Simulation summary

1. dissociation of RuO(Me-amd)* into Ru(Me-amd)* and O* on the Ru(10-11) surface, Me-amd: N,N'-dimethylacetamidinate: rev-vdW-DF2 (remark: this method puts whole depositions too far uphill) ΔEr (each adsorbed species calculated separately) 0.04 eV
2. clean amorphous InGaZnO4 surface, surface Ga atom (bonded to 3 O, and to O of the adsorbate; 2.0 Å below the adsorbate-free surface's top heavy atom) beside intact adsorbed CO2, areal coverage of 0.86 per square nanometer: HSE06 ΔSCF on r²SCAN+rVV10 geometries (remark: its lab check passed, but had no case like this; one small patch, and a learned potential made the glass; a bond of the surface opens) Ga 2p3/2 binding energy shift relative to the substrate peak 0.53 eV
3. Mo(110), with half a layer of O in threefold hollows (2×1), surface Mo atom (bonded to 2 O and 10 Mo, and to Mo of the adsorbate; 1.1 Å below the adsorbate-free surface's top heavy atom) beside reacted Mo(C6H6)2 (split into C6H6Mo (on Mo and O) and C6H6 (with no bond to the surface)), coverage 0.89 per nm²: r²SCAN on r²SCAN+rVV10 geometries (remark: other products may be lower) Bader charge on Mo in the ground state 0.47 e, Bader charge of Mo with the core hole (hole charge included) 0.01 e
4. amorphous HfO2 with 6.7 OH per nm², reaction OH* + SiMe3(NHSiMe3) → hmds* + H2O (SiMe3(NHSiMe3) = hexamethyldisilazane), 1.19 nm² cell: r²SCAN+rVV10 (remark: one patch of a glass that a learned potential made) newly formed Hf-N bond length in the product 2.11 Å